Computed values

reaction Ti(N(CH3)2)* + H* → Ti* + HN(CH3)2* on Si/Ti-terminated C54-TiSi2(131) (axes a < b < c)
functional: rev-vdW-DF2
remark: this method missed its lab check
activation barrier from reactants adsorbed at infinite separation: 1.32 eV